Crystal	Space group	Case	Theory	Remark	Result
SrBO<sub>2</sub>(ClO<sub>2</sub>)	Cm	-	HSE06, on the structure from r²SCAN	-	ion-clamped dielectric constant from the HSE06 hybrid functional 2.48
Li<sub>9</sub>Pb<sub>7</sub>	P4/mmm	wavelength: 633, thickness: 10	r²SCAN, for the best-conducting or the mean polarisation	-	E<sub>pl</sub> of the lowest plasmon mode (best-conducting or average polarization) 12.46 eV
LiBH<sub>4</sub>	P6<sub>3</sub>mc	-	r²SCAN	without LO-TO splitting	ω<sub>max</sub>(Γ) 2571 cm⁻¹
Au<sub>4</sub>PbSb<sub>3</sub>	Imm2	-	GGA-PBEsol	-	ξ<sub>clean</sub> 731 nm; λ⟨ω²⟩ 43 meV²; clean-limit London penetration depth 51 nm; electron-phonon-coupling-weighted log-average phonon energy 6.6 meV
YCoC	P4<sub>2</sub>/mmc	-	PET-OMat, quasi-harmonic to first order (on a structure that the potential relaxed and DFT didn't)	-	direction-averaged linear CTE at 300 K (MLIP) 8.1 ×10⁻⁶ K⁻¹; mean Grüneisen constant at 300 K using a machine-learned force field 1.51; a-axis CTE at 300 K (MLIP) 1.6 ×10⁻⁶ K⁻¹; α<sub>b</sub> (300 K, MLIP) 1.6 ×10⁻⁶ K⁻¹; α<sub>c</sub> (300 K, MLIP) 21.0 ×10⁻⁶ K⁻¹
ZnBr2	R-3m	-	r²SCAN+D4	-	electron effective mass m* 0.52 mₑ
o-CsCu<sub>5</sub>S<sub>3</sub>	-	-	r²SCAN+rVV10	-	net magnetic moment μ 0.00 Bohr magnetons per atom
BaMn2BiSb	Cmcm	-	r²SCAN	-	ρ 6.60 g/cm^3; energy relative to the most stable decomposition products 2 meV atom⁻¹; cohesion energy 3.31 eV atom⁻¹
Tl<sub>2</sub>ZrSnS<sub>4</sub>	C2/c	-	HSE	-	calculated minimum vertical gap between the valence and conduction bands 1.97 eV
Zr<sub>5</sub>Sn<sub>2</sub>N<sub>3</sub>	R-3m	-	r²SCAN+rVV10	-	E<sub>form</sub> -1.43 eV atom⁻¹
Nb5Pt3	C2	-	r²SCAN	-	E<sub>form</sub> -0.53 eV atom⁻¹
CsZrBrCl<sub>6</sub>	P-1	-	r²SCAN	-	cell volume per atom 34.1 Å^3/atom
WFeP	Pnma	-	r²SCAN	the magnetic order is undecided	largest atom-resolved magnetic moment 0.17 Bohr magnetons; μ_0M_s 0.00 T; unsigned degree of spin polarisation at E<sub>F</sub> 0.0 %; energetic preference for ferromagnetism over the lowest-lying alternative ordering -1 meV per magnetic atom
YNi2P2	I4/mmm	-	r²SCAN	-	intrinsic (phonon-limited) resistivity along the easy transport direction at 300 K 13.40 micro-ohm cm; maximum-to-minimum directional resistivity ratio 1.54; phonon contribution to the resistivity at 77 K (Ziman formula, r2SCAN meta-GGA) 2.21 micro-ohm cm; temperature coefficient of the phonon-limited resistivity at 300 K in r2SCAN 0.38 % per K; Drude relaxation time at 300 K (r2SCAN) 15.6 fs; Drude plasma frequency calculated with r2SCAN 4.23 eV
LiCaFeAs<sub>2</sub>	P4/nmm	-	r²SCAN	-	net magnetic moment μ 0.00 Bohr magnetons per atom
NbVO<sub>5</sub>	Pmn2<sub>1</sub>	-	r²SCAN+D4	without LO-TO splitting	ω<sub>max</sub>(Γ) 995 cm⁻¹